Simulation summary

B3LYP-D4/C-PCM run on second transition state of water-phase Sn-O scission in the Sn silicate model SnF₃-OSi(OH)₃ by HF, 3 further explicit waters, etchant at 1 mol/L, a path on which the metal first binds the new group; at this point: H transfer finished: Sn-O distance (bond to the leaving group) = 2.120 Å, magnitude of the imaginary frequency = 300 cm-1
B3LYP-D4/C-PCM run on second transition state in the aqueous cleavage of the Sn-O bond of SnF3-OSi(OH)3 (a cluster model of a silicate of Sn) by H2O2 (keeping its O-O bond), 3 further explicit waters, etchant at 1 mol/L, a path on which the metal first binds the new group; at this point: 2 H transfers finished: Sn-O distance (bond to the leaving group) = 2.130 Å, magnitude of the imaginary frequency = 514 cm-1
B3LYP-D4/C-PCM run on TS2 for Sn–O cleavage in Sn(OH)F₂-OSn(OH)₃ (SnO₂ cluster model) by F⁻ in water, 3 further explicit waters, etchant at 1 mol/L, a path on which the metal first binds the new group; at this point: Sn-O breaks finished: Sn-O distance (bond to the leaving group) = 3.300 Å, magnitude of the imaginary frequency = 43 cm-1
B3LYP-D4/C-PCM run on second transition state of water-phase Sn-O scission in the Sn silicate model SnF₃-OSi(OH)₃ by H₃PO₄, 3 further explicit waters, etchant at 1 mol/L, a path on which the metal first binds the new group; at this point: H transfer finished: Sn-O distance (bond to the leaving group) = 2.141 Å, magnitude of the imaginary frequency = 527 cm-1
B3LYP-D4/C-PCM run on the intermediate in the aqueous cleavage of the Sn-O bond of Sn(OH)3-OSn(OH)3 (a cluster model of SnO2) by NH2OH (by its O), 3 further explicit waters, etchant at 1 mol/L, a path on which the metal first binds the new group; at this point: with the bond whole and a new group other than water on the metal finished: Sn-O distance (bond to the leaving group) = 2.137 Å